formula	space group	case	method	calculated energy band gap [eV]
hexagonal TiAuAl intermetallic	P6_3/mmc	ε_biax = -1.5% in the (10-10) plane	PBEsol	0.0
LaCN2Cl	P21/m	-	HSE06@PBE	5.3
rhombohedral FeI3 (ferric iodide)	R-3	in the RuI3 lattice	vdW-DF-cx	0.0
K2TiBr4I2	C2/m	at 1.5 GPa	HSE06	2.3